DFT results

| compound | symmetry | functional | remark | formation energy [eV per atom] |
|---|---|---|---|---|
| Ti5CrN6 | C2/m | DFT-HSE06 | not the ground state; doubtful: it includes the strain energy of another functional's geometry | -1.63 |
| Br1 Te2 Th1 Tl1 | P2$_1$/m, no. 11 | DFT-HSE06 | - | -1.27 |
| Fe3 Ni2 Pt4 | Imm2, no. 44 | DFT-r2SCAN | doubtful: it includes the strain energy of another functional's geometry | -0.25 |
| Cd2 Cs2 O1 Se2 | C2/m, no. 12 | DFT (LDA) | doubtful: it includes the strain energy of another functional's geometry | -1.09 |
| Ba8 Pd4 S3 Te1 | C2/m, no. 12 | DFT-PBEsol | - | -1.13 |
| Cu1 Rb1 Te3 | C2/c, no. 15 | DFT (LDA) | doubtful: it includes the strain energy of another functional's geometry | -0.34 |
| Al2 In1 Pd8 | C2/m, no. 12 | r2SCAN+D3(BJ) | doubtful: it includes the strain energy of another functional's geometry | -0.63 |
| Ge3 Nb4 Si1 W2 | Amm2, no. 38 | MACE-MPA-0 (machine-learned potential) | - | -0.30 |
| C3 Co1 N1 P2 Sr3 | Pm, no. 6 | DFT (LDA) | doubtful: it includes the strain energy of another functional's geometry | -0.36 |
| Al3 Cu1 Ti2 | P6$_3$/mmc, no. 194 | DFT-HSE06 | doubtful: it includes the strain energy of another functional's geometry | -0.43 |
| Hf2AlB6 | P6/mmm | PET-OMat-S (machine-learned potential) | - | -0.62 |
| Ga8SeS7 | Cm | rev-vdW-DF2 | - | -0.72 |